DFT results

| Compound | Space group | System | Method | Result |
|---|---|---|---|---|
| Zn$_2$Sn$_2$S$_3$Se | Cm | - | GGA-PBEsol | calculated band gap 0.86 eV |
| HfZrO4 | P-4m2 | at 10 GPa | PET-MAD-S 1.6 (machine-learned potential) | mean lattice thermal conductivity at 300 K 7.065 W/(m K); lattice thermal conductivity across the c axis at 300 K 7.562 W/(m K); lattice thermal conductivity along the c axis at 300 K 6.070 W/(m K); mean lattice thermal conductivity at 300 K with a single isotope of each element 7.083 W/(m K) |
| Ta2NbIr | P42/mmc | - | PBEsol+DMFT | largest lasting moment of a d shell in the paramagnet 0.073 μB; largest instantaneous moment of a d shell 1.712 μB; mass enhancement of the quasiparticles 1.034 |
| ZrZnAl2 | P4/mmm | - | HSE06 hybrid DFT | energy of formation -0.53 eV/atom |